Computed values

Q: What does r²SCAN+SOC give for a neutral yttrium-site vacancy (site 1 of 2) in rhombohedral Y4SrSe5 (R-3m) (30-atom supercell, elemental reference states) (remark: doubtful: it includes the strain energy of another functional's geometry)?
A: The defect formation energy is 0.64 eV.

Task: estimate the r²SCAN+rVV10 result for a neutral oxygen-site vacancy (site 8 of 8) in monoclinic Sn3HfO8 (Cm) (36-atom supercell, elemental reference states).
Answer: defect formation energy 5.27 eV

Q: What does PBEsol give for a neutral iron-site vacancy in tetragonal Fe2Sr2OSe2F2 (I4/mmm) (36-atom supercell, elemental reference states)?
A: The defect formation energy is -0.11 eV.

Q: What does PBEsol give for a neutral Ni vacancy in LiNi2P2 (I4/mmm) (25-atom cell, from the pure elements)?
A: The defect formation energy is 1.42 eV.

Q: What does OFR2 give for neutral boron at an interstitial site in hexagonal Pt2Ca (P63/mmc) (36-atom cell, Pt-rich growth conditions) (remark: doubtful: it includes the strain energy of another functional's geometry)?
A: The defect formation energy is 0.81 eV.

Q: What does r²SCAN+SOC give for a neutral magnesium antisite on the phosphorus site in tetragonal Mg2BaP2 (I4/mmm) (45-atom supercell, elemental reference states)?
A: The defect formation energy is 4.63 eV.

Q: What does PBEsol give for a neutral indium-site vacancy (site 4 of 6) in monoclinic In6P3AsSb2 (Pm) (24-atom supercell, elemental reference states)?
A: The defect formation energy is 2.72 eV.

Task: estimate the r2SCAN result for a neutral cadmium-site vacancy in tetragonal CdNaSb (P4/nmm) (24-atom supercell, elemental reference states) (remark: doubtful).
Answer: defect formation energy 1.01 eV

Q: What does r²SCAN+D3(BJ) give for a neutral sulfur antisite on the selenium site (site 4 of 5) in trigonal ordered PtS0.8SeTe0.2 (P3m1) (45-atom supercell, elemental reference states)?
A: The defect formation energy is -0.11 eV.

Q: What does mBEEF give for a neutral Sn vacancy in TiMoSn (I4/mmm) (30-atom cell, from the pure elements) (remark: doubtful: it includes the strain energy of another functional's geometry)?
A: The defect formation energy is 1.71 eV.

Task: estimate the PBEsol result for a neutral indium-site vacancy (site 3 of 7) in rhombohedral In7PAs4Sb2 (R3m) (42-atom supercell, elemental reference states) (remark: doubtful: it relaxed to a cell whose proportions differ from the given one's by over 8%).
Answer: defect formation energy 1.38 eV

Task: estimate the HSE06 result for a neutral F interstitial in FrRuF6 (R-3m) (24-atom cell, from the pure elements).
Answer: defect formation energy 1.06 eV

Q: What does MS-PBEl give for a neutral native selenium interstitial in monoclinic Cd3PbSe2Te2 (Pm) (32-atom supercell, elemental reference states) (remark: doubtful: it includes the strain energy of another functional's geometry)?
A: The defect formation energy is 0.81 eV.

Q: What does PBEsol give for a neutral Cl-on-At antisite in La2Cl5At (Pm) (32-atom cell, from the pure elements)?
A: The defect formation energy is -1.36 eV.

Task: estimate the MS-PBEl result for a neutral tantalum-site vacancy in rhombohedral Mo3Ta2 (R-3m) (35-atom cell, Ta-rich growth conditions) (remark: doubtful: it includes the strain energy of another functional's geometry).
Answer: defect formation energy 4.73 eV

Q: What does PBEsol give for a neutral gallium-site vacancy (site 5 of 5) in tetragonal Ga7PdY2 (P4mm) (30-atom supercell, elemental reference states)?
A: The defect formation energy is 0.05 eV.

Task: estimate the HSE06 result for a neutral Zn-on-Rh antisite in Ca2Rh3Zn (R-3m) (24-atom cell, from the pure elements) (remark: doubtful: it includes the strain energy of another functional's geometry).
Answer: defect formation energy -0.12 eV

Q: What does LDA give for a neutral silver antisite on the yttrium site in orthorhombic AgYSrSTe2 (Cmcm) (36-atom supercell, elemental reference states) (remark: doubtful: it includes the strain energy of another functional's geometry)?
A: The defect formation energy is 5.54 eV.

Task: estimate the PBEsol result for a neutral Pt vacancy (4-fold site) in Y2Pt3CuGe4 (P-4m2) (30-atom cell, from the pure elements).
Answer: defect formation energy 1.92 eV

Q: What does PBEsol give for a neutral magnesium antisite on the tin site in tetragonal ordered MgRh2Sn0.5Ge0.5 (P4/mmm) (32-atom supercell, elemental reference states)?
A: The defect formation energy is -0.09 eV.

Task: estimate the PET-OMAD-S (machine-learned potential) result for a neutral germanium-site vacancy (site 4 of 4) in orthorhombic Ir4Ba3Ge16 (Fmmm) (46-atom supercell, elemental reference states).
Answer: defect formation energy 1.65 eV

Q: What does optB88-vdW give for a neutral Pt vacancy (site 2 of 2) in TiSnPt2S8 (P3m1) (36-atom cell, from the pure elements) (remark: doubtful: it includes the strain energy of another functional's geometry)?
A: The defect formation energy is 4.38 eV.

Task: estimate the LDA result for a neutral Sn vacancy (site 2 of 2) in TaSn3S8 (P-3m1) (36-atom cell, from the pure elements) (remark: doubtful: it includes the strain energy of another functional's geometry).
Answer: defect formation energy 6.06 eV

Q: What does PBEsol give for a neutral zirconium antisite on the barium site (site 2 of 2) in trigonal Ti2ZrBa3O9 (P-3m1) (30-atom supercell, elemental reference states) (remark: doubtful: the cell's symmetry or starting geometry may have kept it from a lower structure)?
A: The defect formation energy is 4.19 eV.

Task: estimate the r2SCAN result for neutral helium at an interstitial site in cubic BaF2 (24-atom cell, Ba-rich growth conditions).
Answer: defect formation energy 0.09 eV

Q: What does WC give for a neutral Cd interstitial in MgCd2ZnSe4 (P-42m) (32-atom cell, from the pure elements) (remark: doubtful: it includes the strain energy of another functional's geometry)?
A: The defect formation energy is 2.23 eV.

Q: What does r²SCAN+SOC give for neutral boron at an interstitial site in tetragonal Rh5Sc2P2 (P4/mmm) (36-atom supercell, elemental reference states) (remark: doubtful: it includes the strain energy of another functional's geometry)?
A: The defect formation energy is 0.86 eV.

Q: What does HSE06 give for a neutral native silicon interstitial in hexagonal PtY3Mg3Si2 (P-62m) (27-atom supercell, elemental reference states) (remark: doubtful: it includes the strain energy of another functional's geometry)?
A: The defect formation energy is 2.31 eV.

Q: What does rVV10 give for a neutral Ga-on-In antisite (site 7 of 7) in In7GaSe6S2 (P3m1) (48-atom cell, from the pure elements)?
A: The defect formation energy is -0.13 eV.

Task: estimate the PET-OMAD-S (machine-learned potential) result for a neutral germanium-site vacancy (next to 2 Ge, 1 Mo and 5 Pt) in orthorhombic Pt2MoSiGe2 (Pmc21) (24-atom supercell, elemental reference states).
Answer: defect formation energy 2.18 eV

Q: What does optB88-vdW give for a neutral lanthanum-site vacancy (10-fold site) in monoclinic La4B2N5 (C2/m) (33-atom supercell, elemental reference states) (remark: doubtful: it includes the strain energy of another functional's geometry)?
A: The defect formation energy is 5.12 eV.

Q: What does vdW-DF give for a neutral platinum antisite on the aluminum site in tetragonal Al2PtSrSi (I4mm) (25-atom supercell, elemental reference states) (remark: doubtful: it includes the strain energy of another functional's geometry)?
A: The defect formation energy is -0.30 eV.